{"formula": "monoclinic C7H5N", "sg": "Pc", "xc": "GW (G₀W₀@HSE06)", "calculated energy band gap [eV]": 6.4}
{"formula": "monoclinic palladium platinum boride PdPtB", "sg": "P2/m", "case": "(001) biaxial strain, ε = +1.5%", "xc": "r2SCAN meta-GGA", "calculated energy band gap [eV]": 0.0}
{"formula": "rhombohedral W2S3Se", "sg": "R3m", "case": "(0001) in-plane biaxial strain of -3.6%, no out-of-plane cell relaxation", "xc": "HSE06+D3(BJ)", "calculated energy band gap [eV]": 1.4}
{"formula": "monoclinic Pt-Ni-Cu compound Pt2NiCu3", "sg": "C2/m", "xc": "PBEsol+SOC", "calculated energy band gap [eV]": 0.0}
{"formula": "HfZrTi2Nb4Ge4", "sg": "Amm2", "xc": "DFT (PBEsol)", "calculated energy band gap [eV]": 0.0}
{"formula": "GaAl6N4As3", "sg": "R3m", "xc": "HSE06 hybrid DFT", "calculated energy band gap [eV]": 0.0}
{"formula": "ZnInGaSe3Te", "sg": "P1", "case": "+2.4% uniaxial strain along [100]", "xc": "HSE06 hybrid DFT", "calculated energy band gap [eV]": 1.9}
{"formula": "Ag2CuIn", "sg": "P4/mmm", "xc": "DFT-LDA", "calculated energy band gap [eV]": 0.0}
{"formula": "rhombohedral barium calcium telluride Ba4CaTe5", "sg": "R-3m", "case": "(0001) biaxial strain, ε = +1.5%", "xc": "HSE06 hybrid DFT", "calculated energy band gap [eV]": 2.2}
{"formula": "rhombohedral TiSTe", "sg": "R-3m", "xc": "r2SCAN+rVV10", "calculated energy band gap [eV]": 0.0}
{"formula": "orthorhombic Pt-Ti compound PtTi", "sg": "Pnma", "xc": "EV93", "calculated energy band gap [eV]": 0.0}
{"formula": "hexagonal ScBr2I", "sg": "P63/mmc", "xc": "DFT (PBEsol)", "calculated energy band gap [eV]": 0.0}
{"formula": "red lead (Pb3O4)", "case": "uniaxial [110] strain of -2.4%", "xc": "HSE06 hybrid DFT", "calculated energy band gap [eV]": 2.0, "experimental value": "unstrained Pb3O4 (red lead, P42/mbc): band gap 2.25 eV"}
{"formula": "K2NiF4-type Rb2NiF4", "case": "parallel spin alignment", "xc": "HSE06 hybrid DFT", "calculated energy band gap [eV]": 5.4}
{"formula": "tetragonal CSe2", "sg": "P42/mnm", "xc": "HSE06+D3", "calculated energy band gap [eV]": 3.3}
{"formula": "trigonal Zr3Sn2S3Se7", "sg": "P3m1", "xc": "HSE06 hybrid DFT", "calculated energy band gap [eV]": 1.3}
{"formula": "Pb5Sn2Se2Te5", "sg": "R3m", "case": "at 2 GPa", "xc": "DFT (PBEsol)", "remark": "doubtful: the gap is so narrow that the bands may be crossed or inverted", "calculated energy band gap [eV]": 0.1}
{"formula": "hexagonal zinc sulfide ZnS", "sg": "P63mc", "case": "pressurized to 10 GPa", "xc": "HSE06 hybrid DFT", "calculated energy band gap [eV]": 3.8, "experimental value": "ZnS (zincblende, F-43m) at ambient pressure: band gap 3.54 eV (300 K, direct)"}
{"formula": "monoclinic molybdenum bromide MoBr4", "sg": "C2/m", "xc": "HSE06 hybrid DFT", "calculated energy band gap [eV]": 0.0}
{"formula": "tetragonal Mo-Rh-Al compound MoRh3Al2", "sg": "P4/mmm", "case": "uniaxial [001] strain of -1.5%", "xc": "r2SCAN-L", "calculated energy band gap [eV]": 0.0}
{"formula": "Cu8Ru", "sg": "I4/mmm", "xc": "HISS", "calculated energy band gap [eV]": 0.0}
{"formula": "trigonal TaW2S4Se2", "sg": "P3m1", "xc": "HSE06+D3(BJ)", "calculated energy band gap [eV]": 0.0}
{"formula": "rhombohedral lanthanum tin bromide La2SnBr2", "sg": "R-3m", "xc": "HSE06+D3", "calculated energy band gap [eV]": 0.5}
{"formula": "orthorhombic In7GaP2As6", "sg": "Pmm2", "case": "(001) biaxial strain, ε = -1%", "xc": "GAM", "calculated energy band gap [eV]": 0.0}